DFT results

compound & space group & theory & bulk modulus [GPa] \\
\hline
Ru2GeGa & P4/mmm, no. 123 & PET-OMat-S (machine-learned potential) & 199 \\
NbAg3S2Te2 & C2, no. 5 & PET-OMat-S (machine-learned potential) & 42 \\
Ga2SrS2Se2 & Cccm, no. 66 & PBEsol & 36 \\
Zn4Cd2SOTe4 & C2, no. 5 & PBEsol & 57 \\
Ga5P4Sb & I-4m2, no. 119 & PET-OMat-S (machine-learned potential) & 66 \\
WPdNi4 intermetallic & F-43m, no. 216 & PBEsol & 267 \\
Sc2InAlN4 (scandium indium aluminum nitride) & P2/m, no. 10 & SG4 & 213 \\
CaSc2Pd3 intermetallic & P4/mmm, no. 123 & PBEsol & 90 \\
MnCuSe2 (manganese copper selenide) & P-4m2, no. 115 & rVV10 & 30 \\
Ti4AgSiN2 & P-6m2 & PBEsol & 175 \\
Rh4IrPtCu6 & Cm & PBEsol & 227 \\
Ga4BAs3Sb2 & Cm & PET-OMat-S (machine-learned potential) & 60 \\
Au2P2TeSe3 & P1, no. 1 & HSE06+D3(BJ) & 43 \\
half-Heusler BiCoHf & - & PET-OMAD-S (machine-learned potential) & 131 \\
AgBiW2O8 (silver bismuth tungsten oxide) & P-1, no. 2 & HSEsol & 94 \\
SnHgCuAgSe4 & I-4, no. 82 & PBEsol & 58 \\
WMo2 intermetallic & Fmmm, no. 69 & r2SCAN & 288 \\
WOI4 & I4/m, no. 87 & vdW-DF2 & 22 \\
Sr6SiGeO2 & Imm2, no. 44 & MACE-MPA-0+D3(BJ) (machine-learned potential) & 56 \\
W3Si4 (tungsten silicide) & I4/mmm, no. 139 & PBEsol & 246 \\
In2Al3Sb5 (indium aluminum antimonide) & R-3m, no. 166 & MACE-MPA-0 (machine-learned potential) & 47 \\
Cr2RhAu5 intermetallic & I4/mmm, no. 139 & PET-OMat-S (machine-learned potential) & 123 \\
Pd3InC (palladium indium carbide) & Pm-3m, no. 221 & SevenNet-l3i5 (machine-learned potential) & 163 \\
VTaCN & P63mc, no. 186 & MACE-MPA-0 (machine-learned potential) & 275 \\
Sc6Sn2O & Fm-3m & r2SCAN & 86 \\
AuPd2Al4 & Cmmm & PET-OMat-S (machine-learned potential) & 130 \\
NbW2MoB4 (niobium tungsten molybdenum boride) & Amm2, no. 38 & PET-MAD-S 1.6 (machine-learned potential) & 257 \\
ZrHf2S4Se2 & P3m1, no. 156 & rVV10 & 38 \\
Zn3Cd4S5Te2 & R3m, no. 160 & PBEsol & 56 \\
Nb4B2SnO & P-6m2, no. 187 & PBEsol & 189 \\
LuSc2AlO6 (lutetium scandium aluminum oxide) & R3, no. 146 & PBEsol & 189 \\
VMo2 intermetallic & C2/m, no. 12 & PBEsol & 255 \\